crystal, theory, remark, upper bound on log10(k∞/cm³ molecule⁻¹ s⁻¹) at 100 °C, upper bound on log10(k∞/cm³ molecule⁻¹ s⁻¹) at 200 °C, upper bound on log10(k∞/cm³ molecule⁻¹ s⁻¹) at 300 °C, upper bound on log10(k∞/cm³ molecule⁻¹ s⁻¹) at 400 °C
the gas-phase protolysis ZnCl2 + (CH3)2NNH2 → Zn(CH3N(CH3)NH)Cl + HCl, collision-limit rate theory on PW6B95-D3(BJ)//ωB97X-D3(BJ), "the same calculation in ωB97M-V missed its lab check on rates; no saddle was found, and the real rate may be far lower", -24.1, -21.0, -19.0, -17.6